Simulation summary

Calculations on chalcopyrite AgInTe2 (under biaxial strain of -2.4% in the (100) plane, other dimensions fixed) with MACE-MPA-0 (machine-learned potential) yield a lowest ω_opt(Γ) (< 0 if imaginary) of 23.14 cm⁻¹.
With PET-OMAD-S (machine-learned potential), we obtain for Ge1 I2 Sr4 Te1 [P2/m, No. 10] (+3% axial strain in the [100] direction) a lowest ω_opt(Γ) (< 0 if imaginary) of 22.98 cm⁻¹.
Calculations on Ag2 Cu1 Pt3 [P-3m1, No. 164] (-2% axial strain in the [11-20] direction) with r²SCAN yield a lowest ω_opt(Γ) (< 0 if imaginary) of 30.51 cm⁻¹.
With r²SCAN, we obtain for In1 K1 O8 W2 [P-3m1, No. 164] a lowest ω_opt(Γ) (< 0 if imaginary) of 37.62 cm⁻¹, an ε_∞ (isotropic average) of 2.820, an orientationally averaged refractive index in the long-wavelength limit of 1.679 and a refractive index difference n_e − n_o of -0.035.
Calculations on Hg1 Li1 Rb1 Te2 [I-4m2, No. 119] with PET-OMAD-S (machine-learned potential) yield a lowest ω_opt(Γ) (< 0 if imaginary) of 43.82 cm⁻¹.
With r²SCAN, we obtain for F6 In1 Na1 Rb2 [I4/m, No. 87] (remark: doubtful) a lowest ω_opt(Γ) (< 0 if imaginary) of 44.92 cm⁻¹, an ε_∞ (isotropic average) of 2.091 and an orientationally averaged refractive index in the long-wavelength limit of 1.446.
Calculations on Mn8 Se1 Te7 [P3m1, No. 156] (using the Zn8SeTe7 cell parameters) with PBEsol yield a lowest ω_opt(Γ) (< 0 if imaginary) of 11.16 cm⁻¹.
Calculations on As2 Cs1 K2 Rb3 [P3m1, No. 156] (+2% axial strain in the [0001] direction) with r²SCAN yield a lowest ω_opt(Γ) (< 0 if imaginary) of 37.70 cm⁻¹.